First-principles data

[rev-vdW-DF2] surface decomposition of SiBr₂I₂* to SiBrI₂* + Br* on the Si termination of Mo₅Si₃(110) (remark: a much lower path may exist; DFT didn't follow the whole path): Br–Si distance in the transition state, breaking bond = 2.34 Å, ν_imag of the transition state (magnitude, slab frozen) = 31 cm^-1, net charge on the adsorbate at the saddle point (Bader partitioning) = -0.31 e, ZPE correction to the forward barrier = -0.01 eV